Calculated properties

Q: What does transition-state theory on RPBE//r2SCAN+rVV10 give for the etch step (*N)SiF3 + CH3F(g) → *N(CH3) + SiF4(g) (CH3F breaking the last Si-N back bond; once the site has reacted with 2 HF) on Si3N4 (amorphous, surface F: 4.3 nm⁻², surface NH: 4.3 nm⁻²) (at the Si that starts bonded to F at 1.57, F at 1.58, F at 1.58 and N at 1.67 Å, whose 1.67 Å bond breaks, 1.16 nm² cell) (remark: r2SCAN+rVV10 missed its lab check on barriers; its edge-sharing tetrahedra may be unusually reactive; one patch of a glass that a learned potential made; one site of one small amorphous model; the surface is metastable, as it has a lower form)?
A: The decadic logarithm of the barrier-crossing frequency per vacant site in s⁻¹ from the gas at 1 Torr and 25 °C is -49.1, the decadic logarithm of the barrier-crossing frequency per vacant site in s⁻¹ from the gas at 1 Torr and 250 °C is -27.5 and the decadic logarithm of the barrier-crossing frequency per vacant site in s⁻¹ from the gas at 1 Torr and 600 °C is -15.7.

Q: What does r2SCAN give for a Ga-for-In substitution neighboring a N-for-O substitution in bixbyite indium oxide (Ia-3, #206) (charge +2, C1 symmetry)?
A: The N-O bond distance at the defect site is 1.371 Å and the total spin magnetic moment is 1 μB.

Q: What does r2SCAN + T-matrix and Boltzmann transport give for a Si interstitial in aluminum antimonide (charge +2, no free-carrier scattering) (remark: this method missed its lab check on dopants that give free carriers; the defect's scattering is probably a little low)?
A: The defect concentration nd that lowers κL by 10% at 300 K is 3.2e+18 cm⁻³ and the defect concentration nd that lowers κL by 50% at 300 K is 5.8e+19 cm⁻³.

Q: What does a collision-limit estimate on ωB97M-V//PBE0-D3(BJ) give for the gas-phase reaction CuCp(NCMe) → CuCp + MeCN (NCMe: acetonitrile) (remark: not checked against measurements; unsure, as CCSD(T) disagrees)?
A: The log10 of the upper limit to the high-pressure-limit rate constant (s⁻¹) at 200 °C is 2.4, the log10 of the upper limit to the high-pressure-limit rate constant (s⁻¹) at 300 °C is 5.0 and the log10 of the upper limit to the high-pressure-limit rate constant (s⁻¹) at 400 °C is 6.8.

Q: What does HSE06 on r2SCAN geometries give for an In atom (bonded to 6 O; 3.35 Å from the defect) at interstitial H (charge -1; as a hydroxyl; nearest metals Ga at 2.2 Å, Ga at 2.7 Å, Ga at 2.7 Å, Ga at 2.8 Å and In at 3.0 Å) in In-Ga-Zn oxide (amorphous, 1:4:1 metal atomic ratio) (remark: such values missed their lab check, which had only other elements; a learned potential made the glass; metals trap two of the electrons, and in HSE06 such forms are almost never as stable as charge +1; includes a lasting rearrangement of the glass)?
A: The ¹¹⁵In quadrupolar coupling constant C_Q is 142 MHz.

Q: What does HSE06 give for a Hf-for-Y substitution neighboring a N-for-O substitution in cubic yttrium oxide (Ia-3, #206) (charge -1, spin 1/2, on the Y site with 6 O at a mean 2.28 Å, about C1 symmetry, nucleus: Y with 6 O at 2.24 to 2.36 Å, 3.8 Å from the atom with the most spin)?
A: The atomic spin population (Voronoi partitioning) is 0.144 electrons, the l = 0 projected spin population in the atom's PAW sphere is 0.007 electrons, the atomic p spin population ρp (PAW sphere) is 0.024 electrons, the atomic d spin population ρd (PAW sphere) is 0.065 electrons and the f-orbital spin population in the atom's PAW sphere is 0.004 electrons.

Q: What does transition-state theory on r2SCAN+rVV10 with RPBE's prefactor give for a Zn adatom on Fe(100) (remark: this method missed its lab check on barriers)?
A: The k_hop per path along the easiest direction (T = 25 °C) is 2800 s⁻¹, the k_hop per path along the easiest direction (T = 100 °C) is 220000 s⁻¹, the k_hop per path along the easiest direction (T = 250 °C) is 3.3e+07 s⁻¹ and the k_hop per path along the easiest direction (T = 400 °C) is 5.2e+08 s⁻¹.

Task: estimate the r2SCAN+rVV10 result for one Ne atom in amorphous-phase InGaZnO4 (at one cell's bottleneck, in a ring of 1 Ga, 1 In, 2 Zn and 4 O atoms, centred 1.48 Å from the nearest atom of the undisturbed glass, closest contact Ne to O 2.21 Å, at the transition state) (remark: a learned potential made the glass; bonds of the glass change).
Answer: net charge on the Ne atom by Bader partitioning -0.06 e, maximum displacement magnitude among the glass matrix atoms 2.23 Å, strain energy of the glass network 1.47 eV and residual strain energy after gas removal 0.98 eV

Q: What does HSE06 give for Tb-doped tetragonal (P42/nmc) Hf0.5Zr0.5O2 with Tb on 18.8% of cation sites and compensating vacancies on 4.69% of O sites (stress-free, one quasi-random Hf13Zr13Tb6O61 cell) (remark: not checked against measurements; the tetragonal cell is distorted, and is tetragonal only on average; nearer to cubic than to tetragonal)?
A: The mean high-frequency relative permittivity is 4.43.

Q: What does LAK on r2SCAN geometries give for an O atom (bonded to 2 Ga; 3.72 Å from the defect) at an O vacancy with one H 4.0 Å away (charge +1; as H on metal; the missing O was bonded to 3 Ga; the metals nearest to the vacant site are Ga at 1.7 Å, Ga at 2.1 Å, Ga at 2.4 Å, Ga at 3.0 Å and Ga at 3.4 Å) in a-Ga-Zn-O (cation ratio Ga:Zn = 5:1) (remark: such values missed their lab check; a learned potential made the glass; includes a lasting rearrangement of the glass)?
A: The electric quadrupole coupling constant C_Q of the O-17 nucleus is -4.53 MHz.

Q: What does r2SCAN+rVV10 give for one Xe atom on free-standing monolayer h-BN with a 16-atom hole (four rings, fused as in pyrene) whose 10 rim atoms each carry one H (the relaxed defect's two sides differ, and one is called the upper, in its physisorption well on the upper side)?
A: The height above the mid-plane of the sheet is 1.47 Å, the in-plane distance from the defect centre is 0.78 Å, the Bader net charge Q_Xe is 0.01 e, the nearest-neighbor distance from guest Xe to sheet H is 3.29 Å, the displacement of the most displaced sheet atom is 0.11 Å and the total magnetic moment is 0.00 μB.

Task: estimate the r2SCAN ΔSCF on HSE06 geometries result for an O atom (bonded to 1 H at 1.00 Å and 2 In at 2.13 to 2.23 Å; bonded to the added H; 2.2 Å into the amorphous In3GaZn2O8 from the interface) at C on O's site with added H (charge +5; 0.7 Å into the amorphous In3GaZn2O8 from the interface) in a stack of amorphous Al2O3 on amorphous In3GaZn2O8 (remark: atoms' shifts narrowly missed their lab check; one small model of the interface; includes a wider rearrangement of the stack; an unsure alignment; atoms move off their sites).
Answer: oxygen 1s binding energy minus its average over the interior of the amorphous In3GaZn2O8 lacking the defect 1.09 eV

Q: What does HSE06 ΔSCF on r2SCAN+rVV10 geometries give for an F atom (bonded to C; F-C 1.37 Å; one of 3 alike) of intact adsorbed hexafluoroacetylacetone (enol) on fluorinated monoclinic HfO2(001), with 7.6 bridging F per nm² (coverage 0.95 per nm²) (remark: not checked against measurements; one of several forms of this termination; the surface is metastable, as it has a lower form; at best metastable, as a reacted form is lower)?
A: The core-level F 1s binding-energy shift (relative to F bonded to C in gaseous Hhfac, F-C 1.35 Å) is -1.46 eV.

Q: What does r2SCAN give for an O atom (bonded to 4 Zn; 2.97 Å from the defect) at an O vacancy with one H 2.8 Å away (charge -1; as H on metal; the missing O was bonded to 3 Ga; the metals nearest to the vacant site are Ga at 1.5 Å, Ga at 1.6 Å, Ga at 2.5 Å, Zn at 3.3 Å and Zn at 3.7 Å) in a-Ga-Zn-O (cation ratio Ga:Zn = 1:2) (remark: such values missed their lab check; a learned potential made the glass; metals trap two of the electrons, and in HSE06 such forms are almost never as stable as charge +1)?
A: The electric quadrupole coupling constant C_Q of the O-17 nucleus is -1.82 MHz and the quadrupole asymmetry parameter η is 0.66.

Task: estimate the ωB97M-V/SMD//B3LYP-D4 result for aqueous W-O scission with H3PO4 as the etching species (WO2(OH)-OWO2OH cluster for WO3) (no further explicit waters, etchant at 1 mol/L, a path on which the metal first binds the new group) (remark: this method missed its lab check; the change with temperature is unreliable; rough, as its top isn't a saddle; the metal has fewer neighbors than in many solids, so may react far more easily than its film; the metal may hold too few waters; ωB97M-V's barriers on metals are below measured ones; forms with a further bridge, which can be much lower, were left out).
Answer: ΔG‡(80 °C, largest rise from reactants or any earlier minimum) 31.9 kJ mol⁻¹, decadic logarithm of the Eyring–Polanyi rate per bond in s⁻¹ at 80 °C with etchant at 1 mol dm⁻³ 8.2, ΔG‡(160 °C, largest rise from reactants or any earlier minimum) 39.8 kJ mol⁻¹ and decadic logarithm of the Eyring–Polanyi rate per bond in s⁻¹ at 160 °C with etchant at 1 mol dm⁻³ 8.2

Task: estimate the r2SCAN molecular dynamics result for one impact of a neutral 50 eV Ar atom on bare Mo(110) surface (incident at 55° from the normal, on a line that passes 1.28 Å from Mo at the top and 1.59 Å from Mo at the top, slab at 0 K, depths below the host's highest atom, negative above it) (remark: one trajectory, not a mean).
Answer: net potential-energy increase ΔEp after 0.8 fs -0.03 eV, net potential-energy increase ΔEp after 5 fs -0.03 eV, net potential-energy increase ΔEp after 9.2 fs -0.02 eV, net potential-energy increase ΔEp after 13.4 fs 0.08 eV, net potential-energy increase ΔEp after 17.6 fs 0.35 eV and net potential-energy increase ΔEp after 21.8 fs 0.82 eV

Task: estimate the optB88-vdW on rev-vdW-DF2 geometries result for an ordered monolayer of the thiol C12H23F3S (R-SH → RS* + H*, R = 12,12,12-trifluorododecyl, H* on a surface anion) on uncoated rutile-phase TiO2(110) (2.61 molecules per nm², 1 per cell) (remark: not checked against measurements; sensitive to the slab's thickness).
Answer: average reaction energy per adsorbate (uncoated surface and gas as reference, negative = favourable) -2.34 eV

Q: What does transition-state theory on r2SCAN+rVV10 give for the reaction O-AlMe(OiPr)* + H2 → O-AlH(OiPr)* + CH4 (co-reactant's ligand exchange; following O-H* + AlMe2(OiPr) → O-AlMe(OiPr)* + CH4; the grafted Al is bonded to one O and one OH of the surface) on low-cristobalite SiO2(101) carrying 4.9 single (Q³) SiOH groups per 100 Å² (1.63 nm² cell) (remark: this method missed its lab check on barriers)?
A: The log10 of the number of barrier crossings per second per free site from the gas at 1 Torr and 100 °C is -21.6, the log10 of the number of barrier crossings per second per free site from the gas at 1 Torr and 200 °C is -16.3, the log10 of the number of barrier crossings per second per free site from the gas at 1 Torr and 300 °C is -12.9 and the log10 of the number of barrier crossings per second per free site from the gas at 1 Torr and 400 °C is -10.5.

Q: What does HSE06 ΔSCF on r2SCAN geometries give for an O atom (of a hydroxyl; neighbours Ga at 1.95 Å (which has 4 O), In at 2.20 Å (5 O), In at 2.35 Å (6 O); H at 0.990 Å; 0.99 Å from the defect) at interstitial H (charge +1; as a hydroxyl; nearest metals Ga at 2.4 Å, In at 2.5 Å, In at 2.8 Å, In at 2.9 Å and In at 3.0 Å) in In-Ga-Zn oxide (amorphous, 3:2:1 metal atomic ratio) (remark: a learned potential made the glass; without the cell's charged background, about 0.2 eV higher per unit of positive charge)?
A: The XPS chemical shift ΔEb of the O 1s level relative to its mean in the defect-free film is 2.09 eV.

Task: estimate the harmonic transition-state theory on RPBE//rev-vdW-DF2 result for SiH3Cl* → SiH3* + Cl* on Si-terminated tetragonal WSi2(112) with 8.0 Cl/nm² preadsorbed (1.24 nm² cell) (remark: the layer has a lower arrangement that the search missed; the surface itself rearranges; may include a further rebuilding of the surface).
Answer: common logarithm of the reaction probability per surface collision from the gas phase at 300 °C, layer blocking not included -35.4

Task: estimate the r2SCAN molecular dynamics result for the recoil ejection of Cl from the surface of clean Ge(100)-p(2×2) buckled-dimer surface after addition of 6.3 HCl per nm² (kick along the outward normal to the Cl atom, which has 1 Cl-Ge bond to the surface and is outermost, 1.28 nm² cell at 0 K) (remark: this method missed its lab check on differences between elements' cohesive energies; from the kinematics of one elastic head-on hit from behind, so not a sputtering threshold).
Answer: E_min for He ions to deliver the threshold recoil 13.1 eV, E_min for Ne ions to deliver the threshold recoil 5.16 eV, E_min for Ar ions to deliver the threshold recoil 4.79 eV, E_min for Kr ions to deliver the threshold recoil 5.71 eV, E_min for Xe ions to deliver the threshold recoil 7.13 eV and minimum incident electron energy to transfer the threshold recoil energy 72.1 keV

Q: What does LDA + Kubo-Greenwood on PBEsol geometries give for randomly placed interstitial C atoms in CoSi2 (Fm-3m) (5.8 per 100 lattice sites, begun on the site that a DFT search chose, atoms at rest, averaged over directions) (remark: not checked against measurements; the interstitials may not be on their most stable site; another site could change it twofold or more)?
A: The residual (zero-temperature) resistivity is 56.8 μΩ-cm and the residual resistivity per unit defect concentration is 9.8 μΩ cm per % of sites.

Q: What does RPBE on rescaled r2SCAN geometries give for a freestanding NW (wire axis ∥ [100], D = 0.59 nm) of triniobium aluminide (Pm-3n, #223) (8 atoms per repeat, as Al2Nb6) (remark: this method missed its lab check on elements' work functions)?
A: The electron work function is 3.61 eV.

Q: What does r2SCAN+rVV10 on r2SCAN geometries give for an extra Pt atom in amorphous Si2N2O (mean over cells' lowest sites) (remark: not checked against measurements; a learned potential made the glass; the guest binds to a flaw of the glass in some cells; charge or spin leaves the guest in some cells; inside a band)?
A: The (3+/2+) defect level above the top of the valence band is -1.41 eV.

Task: estimate the r2SCAN+rVV10 on rev-vdW-DF2 geometries result for an ordered monolayer of the thiol C6H6S (R-SH → RS* + H*, R = phenyl, H* on a surface anion) on unmodified AlN (10-10) surface (2.59 molecules per nm², 2 per cell) (remark: this kind of calculation missed its lab check; such changes were mostly too negative).
Answer: ΔWF upon coating (vacuum-level offset, band bending not included) -0.61 eV

Task: estimate the rev-vdW-DF2//r2SCAN+rVV10 result for the reaction Ti(NMe2)4 → Ti(NMe2)3* + NMe2* (dissociative adsorption) on uncovered GaAs(110) surface (1.35 nm² cell) (remark: r2SCAN+rVV10 missed its lab check on barriers; a higher saddle may lie on the way; the saddle covers only a later part of the step; the saddle covers only part of the step; the saddle may be that of another motion).
Answer: reverse activation energy 0.34 eV

Task: estimate the DD-r2SCAN result for substitutional S neighboring a Si vacancy in silicon (in its lowest form at each charge) (remark: the spin is unsure).
Answer: lowest eigenvalue of the elastic dipole tensor in charge state 0 (positive for lattice expansion) -29.2 eV, middle principal value of the elastic dipole tensor Pij at q = 0 (positive = expands the crystal) -9.7 eV and maximum eigenvalue of the elastic dipole tensor Pij for q = 0 (positive = expansive) -2.0 eV

Task: estimate the r2SCAN result for the recoil ejection of GeH2SiF3 from the surface of H/Si0.5Ge0.5(100)-(2×1) (1 H per dimer atom) + HF (4.9 nm⁻²) (kick along the outward normal to the group GeH2SiF3 as a whole, which has 1 Ge-Si bond to the surface and whose Ge lies 1.66 Å below the highest atom, 1.22 nm² cell at 0 K).
Answer: Ge–Si bond length to the surface before the recoil 2.38 Å, d(Ge-Si) within the group, prior to the kick 2.35 Å, mean germanium-hydrogen bond length within the group before the kick 1.53 Å, mean fluorine-silicon bond length within the group before the kick 1.59 Å and net Bader (AIM) charge on the group in the pre-recoil state -0.18 e

Q: What does LAK on r2SCAN geometries give for a Ga atom (bonded to 5 O; 3.28 Å from the defect) at interstitial H (charge -1; as H on metal; nearest metals Ga at 1.5 Å, Ga at 2.3 Å, Ga at 2.9 Å, Ga at 3.3 Å and In at 3.4 Å) in a-In-Ga-O (cation ratio In:Ga = 1:5) (remark: such values missed their lab check; a learned potential made the glass; usually not the lowest form at this charge)?
A: The ⁷¹Ga quadrupole coupling constant (C_Q) is -20.0 MHz.

Task: estimate the PBEsol result for Re on W's site next to interstitial H in 2H-WSe2 (P63/mmc) (2H polytype, at the measured lattice, charge +1, C2v symmetry, local vibrational mode: the 3rd highest of 3).
Answer: harmonic vibrational frequency (72-site supercell, single k-point) 788 cm⁻¹

Task: estimate the r2SCAN on r2SCAN+rVV10 geometries result for a C atom (in a molecule with no bond to the surface; bonded to 2 H, N and C; one of 2 alike) of intact adsorbed SiMe3(NEt2) on a-Al2O3 (7.2 OH/nm²) (coverage 0.90 per nm²) (remark: one small patch, and a learned potential made the glass; the surface is metastable, as it has a lower form).
Answer: atoms-in-molecules (AIM) charge on C in the ground state 0.38 e, Bader charge on core-ionised C, counting the hole's positive charge -0.76 e and adsorbate's uptake of Bader electrons in response to core ionisation (overstates the charge transfer) 0.07

Q: What does RPBE on rescaled r2SCAN geometries give for an extra N atom in amorphous W2C (mean over cells, most stable site half filled in equilibrium with ideal N2 gas) (remark: not checked against measurements; a most stable site has a host atom moved to another place, and a lower one may have been missed; a learned potential made the glass)?
A: The log₁₀(p/bar) of the gas at 25 °C is -13.2, the log₁₀(p/bar) of the gas at 100 °C is -8.7 and the log₁₀(p/bar) of the gas at 400 °C is -0.7.